Task: estimate the LAK result for Sc2Ir5SiB2 (P4/mbm) (r2SCAN-relaxed structure).
Answer: ballistic conductance per area (across the (001) plane) 0.559 ×10¹⁵ S/m², ballistic conductance per area (across the (100) plane) 0.172 ×10¹⁵ S/m², ballistic conductance per area (across the (110) plane) 0.175 ×10¹⁵ S/m², ballistic conductance per area (across the (101) plane) 0.530 ×10¹⁵ S/m² and ballistic conductance per area (across the (111) plane) 0.505 ×10¹⁵ S/m²

Q: What does r²SCAN with spin–orbit coupling give for SrCdGe (Pnma) (relaxed using the r2SCAN functional, b the shortest axis and c the longest) (remark: its Fermi surface is small, so slight doping could change this greatly)?
A: The ballistic conductance per area (across the (001) plane) is 0.0515 ×10¹⁵ S/m², the ballistic conductance per area (across the (100) plane) is 0.0353 ×10¹⁵ S/m², the ballistic conductance per area (across the (010) plane) is 0.0439 ×10¹⁵ S/m², the ballistic conductance per area (across the (110) plane) is 0.0417 ×10¹⁵ S/m², the ballistic conductance per area (across the (101) plane) is 0.0464 ×10¹⁵ S/m² and the ballistic conductance per area (across the (011) plane) is 0.0464 ×10¹⁵ S/m².

Q: What does r²SCAN with spin–orbit coupling give for cubic tantalum nitride (r2SCAN-relaxed structure) (remark: the lattice has imaginary phonons at 295 K in one or more functionals)?
A: The ballistic conductance per area (across the (001) plane) is 1.39 ×10¹⁵ S/m², the ballistic conductance per area (across the (110) plane) is 1.55 ×10¹⁵ S/m² and the ballistic conductance per area (across the (111) plane) is 1.58 ×10¹⁵ S/m².

Task: estimate the PBEsol result for LuPtSn (P-62m) (r2SCAN-relaxed structure).
Answer: ballistic conductance per area (across the (0001) plane) 0.408 ×10¹⁵ S/m², ballistic conductance per area (across the (10-10) plane) 0.205 ×10¹⁵ S/m², ballistic conductance per area (across the (11-20) plane) 0.199 ×10¹⁵ S/m² and ballistic conductance per area (across the (10-11) plane) 0.381 ×10¹⁵ S/m²

Task: estimate the HSE06 result for MoNiP8 (P-31c) (r2SCAN-relaxed structure) (remark: its Fermi surface is small, so slight doping could change this greatly; this method found a gap on its coarse mesh, which may be false).
Answer: ballistic conductance per area (across the (0001) plane) 0.0509 ×10¹⁵ S/m², ballistic conductance per area (across the (10-10) plane) 0.0270 ×10¹⁵ S/m², ballistic conductance per area (across the (11-20) plane) 0.0271 ×10¹⁵ S/m² and ballistic conductance per area (across the (10-11) plane) 0.0336 ×10¹⁵ S/m²

Task: estimate the r2SCAN result for hcp cesium (r2SCAN-relaxed structure).
Answer: ballistic conductance per area (across the (0001) plane) 0.236 ×10¹⁵ S/m², ballistic conductance per area (across the (10-10) plane) 0.233 ×10¹⁵ S/m², ballistic conductance per area (across the (11-20) plane) 0.239 ×10¹⁵ S/m² and ballistic conductance per area (across the (10-11) plane) 0.233 ×10¹⁵ S/m²

Task: estimate the HSE06 result for PdCu4 (P4_2/m) (r2SCAN-relaxed structure).
Answer: ballistic conductance per area (across the (001) plane) 0.816 ×10¹⁵ S/m², ballistic conductance per area (across the (100) plane) 0.699 ×10¹⁵ S/m², ballistic conductance per area (across the (110) plane) 0.705 ×10¹⁵ S/m², ballistic conductance per area (across the (101) plane) 0.739 ×10¹⁵ S/m² and ballistic conductance per area (across the (111) plane) 0.712 ×10¹⁵ S/m²

Q: What does r2SCAN give for ThCr2Si2-type ScCo2Si2 (remark: not checked against measurements)?
A: The ballistic conductance per area (across the (001) plane) is 0.629 ×10¹⁵ S/m², the ballistic conductance per area (across the (100) plane) is 0.458 ×10¹⁵ S/m², the ballistic conductance per area (across the (110) plane) is 0.443 ×10¹⁵ S/m², the ballistic conductance per area (across the (101) plane) is 0.484 ×10¹⁵ S/m², the ballistic conductance per area (across the (111) plane) is 0.467 ×10¹⁵ S/m² and the ballistic conductance per area (mean over all planes) is 0.519 ×10¹⁵ S/m².

Q: What does HSE06 give for Au2Al (Pnma) (relaxed using the r2SCAN functional, b the shortest axis and c the longest)?
A: The ballistic conductance per area (across the (001) plane) is 0.386 ×10¹⁵ S/m², the ballistic conductance per area (across the (100) plane) is 0.525 ×10¹⁵ S/m², the ballistic conductance per area (across the (010) plane) is 0.601 ×10¹⁵ S/m², the ballistic conductance per area (across the (110) plane) is 0.573 ×10¹⁵ S/m², the ballistic conductance per area (across the (101) plane) is 0.480 ×10¹⁵ S/m² and the ballistic conductance per area (across the (011) plane) is 0.577 ×10¹⁵ S/m².

Q: What does r²SCAN with spin–orbit coupling give for SrGa2H2 (P-3m1) (r2SCAN-relaxed structure) (remark: its Fermi surface is small, so slight doping could change this greatly)?
A: The ballistic conductance per area (across the (0001) plane) is 0.0374 ×10¹⁵ S/m², the ballistic conductance per area (across the (10-10) plane) is 0.0437 ×10¹⁵ S/m², the ballistic conductance per area (across the (11-20) plane) is 0.0432 ×10¹⁵ S/m² and the ballistic conductance per area (across the (10-11) plane) is 0.0409 ×10¹⁵ S/m².

Task: estimate the PBEsol result for tetragonal yttrium dicarbide (remark: not checked against measurements).
Answer: ballistic conductance per area (across the (001) plane) 0.839 ×10¹⁵ S/m², ballistic conductance per area (across the (100) plane) 0.698 ×10¹⁵ S/m², ballistic conductance per area (across the (110) plane) 0.647 ×10¹⁵ S/m², ballistic conductance per area (across the (101) plane) 0.742 ×10¹⁵ S/m², ballistic conductance per area (across the (111) plane) 0.683 ×10¹⁵ S/m² and ballistic conductance per area (mean over all planes) 0.737 ×10¹⁵ S/m²

Task: estimate the LAK result for LaPd5 (P6/mmm) (r2SCAN structure).
Answer: ballistic conductance per area (across the (0001) plane) 0.694 ×10¹⁵ S/m², ballistic conductance per area (across the (10-10) plane) 0.509 ×10¹⁵ S/m², ballistic conductance per area (across the (11-20) plane) 0.519 ×10¹⁵ S/m² and ballistic conductance per area (across the (10-11) plane) 0.682 ×10¹⁵ S/m²

Task: estimate the LAK result for lutetium monosilicide (LuSi) (Cmcm) (remark: not checked against measurements).
Answer: ballistic conductance per area (across the (001) plane) 0.765 ×10¹⁵ S/m², ballistic conductance per area (across the (100) plane) 0.231 ×10¹⁵ S/m², ballistic conductance per area (across the (010) plane) 0.304 ×10¹⁵ S/m², ballistic conductance per area (across the (110) plane) 0.247 ×10¹⁵ S/m², ballistic conductance per area (across the (101) plane) 0.590 ×10¹⁵ S/m² and ballistic conductance per area (across the (011) plane) 0.723 ×10¹⁵ S/m²

Task: estimate the RPBE result for V3B2 (P4/mbm) (remark: not checked against measurements).
Answer: ballistic conductance per area (across the (001) plane) 0.695 ×10¹⁵ S/m², ballistic conductance per area (across the (100) plane) 0.498 ×10¹⁵ S/m², ballistic conductance per area (across the (110) plane) 0.485 ×10¹⁵ S/m², ballistic conductance per area (across the (101) plane) 0.635 ×10¹⁵ S/m², ballistic conductance per area (across the (111) plane) 0.598 ×10¹⁵ S/m² and ballistic conductance per area (mean over all planes) 0.547 ×10¹⁵ S/m²

Task: estimate the HSE06 result for kotulskite (PdTe) (P63/mmc) (r2SCAN structure).
Answer: ballistic conductance per area (across the (0001) plane) 0.891 ×10¹⁵ S/m², ballistic conductance per area (across the (10-10) plane) 0.590 ×10¹⁵ S/m², ballistic conductance per area (across the (11-20) plane) 0.615 ×10¹⁵ S/m² and ballistic conductance per area (across the (10-11) plane) 0.664 ×10¹⁵ S/m²

Q: What does PBEsol give for SrNiGe (Pnma) (relaxed using the r2SCAN functional, b the shortest axis and c the longest)?
A: The ballistic conductance per area (across the (111) plane) is 0.327 ×10¹⁵ S/m².

Q: What does LAK give for LaNiGa2 (Cmmm) (crystal structure from r2SCAN, cell edges a, c, b in order of increasing length)?
A: The ballistic conductance per area (across the (001) plane) is 0.672 ×10¹⁵ S/m², the ballistic conductance per area (across the (100) plane) is 0.598 ×10¹⁵ S/m², the ballistic conductance per area (across the (010) plane) is 0.224 ×10¹⁵ S/m², the ballistic conductance per area (across the (110) plane) is 0.585 ×10¹⁵ S/m², the ballistic conductance per area (across the (101) plane) is 0.657 ×10¹⁵ S/m² and the ballistic conductance per area (across the (011) plane) is 0.656 ×10¹⁵ S/m².

Task: estimate the HSE06 result for Pd3Be (Cmcm) (crystal structure from r2SCAN, cell edges a, c, b in order of increasing length).
Answer: ballistic conductance per area (across the (111) plane) 0.676 ×10¹⁵ S/m²

Task: estimate the r²SCAN with spin–orbit coupling result for Li2Pt (P6/mmm) (remark: not checked against measurements; the lattice has imaginary phonons at 295 K in one or more functionals).
Answer: ballistic conductance per area (across the (0001) plane) 0.862 ×10¹⁵ S/m², ballistic conductance per area (across the (10-10) plane) 0.290 ×10¹⁵ S/m², ballistic conductance per area (across the (11-20) plane) 0.282 ×10¹⁵ S/m², ballistic conductance per area (across the (10-11) plane) 0.713 ×10¹⁵ S/m² and ballistic conductance per area (mean over all planes) 0.541 ×10¹⁵ S/m²

Task: estimate the LAK result for Pt5HgP (P4/mmm) (r2SCAN-relaxed structure).
Answer: ballistic conductance per area (across the (001) plane) 0.412 ×10¹⁵ S/m², ballistic conductance per area (across the (100) plane) 0.480 ×10¹⁵ S/m², ballistic conductance per area (across the (110) plane) 0.472 ×10¹⁵ S/m², ballistic conductance per area (across the (101) plane) 0.478 ×10¹⁵ S/m² and ballistic conductance per area (across the (111) plane) 0.478 ×10¹⁵ S/m²

Q: What does LAK give for Re3B (Cmcm) (crystal structure from r2SCAN, cell edges a, c, b in order of increasing length)?
A: The ballistic conductance per area (across the (111) plane) is 0.906 ×10¹⁵ S/m².

Q: What does r2SCAN give for SrSn (Cmcm) (DFT-r2SCAN optimised structure, c0 < a0 < b0)?
A: The ballistic conductance per area (across the (001) plane) is 0.233 ×10¹⁵ S/m², the ballistic conductance per area (across the (100) plane) is 0.176 ×10¹⁵ S/m², the ballistic conductance per area (across the (010) plane) is 0.115 ×10¹⁵ S/m², the ballistic conductance per area (across the (110) plane) is 0.176 ×10¹⁵ S/m², the ballistic conductance per area (across the (101) plane) is 0.216 ×10¹⁵ S/m² and the ballistic conductance per area (across the (011) plane) is 0.222 ×10¹⁵ S/m².

Q: What does PBEsol give for ScPdGa (Pnma) (relaxed using the r2SCAN functional, b the shortest axis and c the longest)?
A: The ballistic conductance per area (across the (001) plane) is 0.410 ×10¹⁵ S/m², the ballistic conductance per area (across the (100) plane) is 0.670 ×10¹⁵ S/m², the ballistic conductance per area (across the (010) plane) is 0.544 ×10¹⁵ S/m², the ballistic conductance per area (across the (110) plane) is 0.633 ×10¹⁵ S/m², the ballistic conductance per area (across the (101) plane) is 0.618 ×10¹⁵ S/m² and the ballistic conductance per area (across the (011) plane) is 0.516 ×10¹⁵ S/m².

Q: What does HSE06 give for YPd (Cmcm) (r2SCAN structure, axes a < c < b)?
A: The ballistic conductance per area (across the (001) plane) is 0.739 ×10¹⁵ S/m², the ballistic conductance per area (across the (100) plane) is 0.546 ×10¹⁵ S/m², the ballistic conductance per area (across the (010) plane) is 0.393 ×10¹⁵ S/m², the ballistic conductance per area (across the (110) plane) is 0.550 ×10¹⁵ S/m², the ballistic conductance per area (across the (101) plane) is 0.677 ×10¹⁵ S/m² and the ballistic conductance per area (across the (011) plane) is 0.694 ×10¹⁵ S/m².